First-principles data

InPd4Tb3 (No. 123) was studied in DFT (r2SCAN), where its volume equals 20 Å³ per atom.
Within hybrid DFT (HSE06), Li2BeSiO4 (Pc) is found to have a computed band gap of 8.0 eV.
Ca2OF2 (No. 164) was studied in DFT (r2SCAN), where its density equals 3.28 g/cm³, its energy above competing phases equals 62 meV/atom and its cohesive energy equals 5.53 eV/atom.
Within DFT (r2SCAN), AlHo2Si2 (No. 71) is found to have a density of 6.89 g/cm³ and a states at Fermi level of 0.43 per eV per atom.
ThCuTlSe3 (No. 63) was studied in r²SCAN+rVV10, where its formation energy equals -1.2 eV per atom.
Within isotropic Eliashberg theory in PBEsol, TcNbSb (No. 216) is found to have a superconducting temperature by isotropic Eliashberg theory of 13.4 K.
Within r²SCAN+rVV10, RbIr2P2 (I4/mmm) is found to have a volume of 21 Å³ per atom.
Within DFT (r2SCAN), Pb2ZnMgY2 (No. 71) (without spin polarization) is found to have a density of 7.47 g/cm³ and a states at Fermi level of 0.286 per eV per atom.
CaGe4Sb3Te2 (No. 166) was studied in DFT (r2SCAN), where its formation energy equals -0.1 eV per atom.
AlScCO (No. 164) was studied in DFT (r2SCAN), where its electronic permittivity equals 7.73, its lowest optical vibration equals 125 cm⁻¹, its highest vibration at Γ, with the longitudinal shift equals 787 cm⁻¹, its largest principal refractive index equals 2.93 and its largest principal Born charge of Sc equals 4.38 e.
Within r²SCAN+rVV10, ZnNH2Cl (No. 24) is found to have a density of 3.00 g/cm³, an energy above competing phases of -33 meV/atom and a cohesive energy of 3.27 eV/atom.
Within r²SCAN+rVV10, EuTe2 (europium ditelluride) (No. 140) is found to have a computed band gap of 0.0 eV.
RuSi4P4 (No. 1) was studied in r²SCAN+rVV10, where its lowest optical vibration at Γ equals 202 cm⁻¹ and its highest vibration at Γ, with the longitudinal shift equals 536 cm⁻¹.
KCsCl2F2 (No. 107) was studied in DD-r²SCANH with spin-orbit coupling, where its computed band gap equals 6.9 eV.
Within r²SCAN+rVV10, Na8OF3 (No. 166) is found to have a share of sunlight that a flat surface absorbs of 42 %, a plasmonic quality −ε1/ε2 at 633 nm of 0.00 and a reflectance at 633 nm of 65 %.
Within DFT (r2SCAN), AlNa4Ge (No. 164) is found to have a net magnetic moment of 0.0 μB per atom.
PbGe2Br3Cl3 (P3) was studied in r²SCAN, of the electrons alone, at long wavelengths, where its refractive index equals 2.170 and its birefringence equals 0.304.
Within DFT (r2SCAN), LiRu2Si2 (I4/mmm) is found to have a net magnetic moment of 0.0 μB per atom.
Within DFT (r2SCAN), ZnSr2TeO6 (No. 12) is found to have a formation energy of -2.2 eV per atom.
Within DFT (PBEsol), VSiB (No. 63) is found to have a phonon-limited resistivity at 300 K along the best direction of 8.18 μΩ cm, a ratio of the highest to the lowest resistivity by direction of 2.20, a phonon-limited resistivity at 77 K by Ziman's formula of 0.47 μΩ cm, a rise of the phonon-limited resistivity with temperature at 300 K of 0.488 % per K, a Drude lifetime of the electrons at 300 K of 41.1 fs and a plasma energy in PBEsol of 3.18 eV.
Within DFT (r2SCAN), the (112) facet of Pd2PrSi2 (No. 139) is found to have a work function of 4.0 eV.
GaSrGe (No. 156) was studied in DFT (r2SCAN), where its computed band gap equals 0.0 eV.
Within r²SCAN+rVV10, CaI3SCN (No. 2) (remark: without LO-TO splitting) is found to have a highest zone-center phonon frequency of 2172 cm⁻¹.
BaO (barium oxide) (No. 129) was studied in hybrid DFT (HSE06), where its formation energy equals -2.4 eV per atom. When BaO (Fm-3m) is measured, the formation enthalpy is -133.5 kcal/mol (298 K).